formula, system, method, remark, C_Q (e²qQ/h) of ¹¹⁵In [MHz], asymmetry parameter of the nuclear quadrupole interaction
underdense amorphous InGaZnO4 of density 4.75 g/cm³, "In atom (bonded to 6 O; 3.39 Å from the defect) at an O vacancy holding one H (charge -1; as H on metal; the missing O was bonded to 3 In; nearest metals In at 2.0 Å, In at 2.2 Å, In at 2.3 Å, Ga at 3.2 Å and Zn at 3.6 Å)", DFT-r2SCAN, "such values missed their lab check, which had only other elements; a learned potential made the glass; it may ionize in a larger cell; metals trap two of the electrons, and in HSE06 such forms are almost never as stable as charge +1", -248, 0.71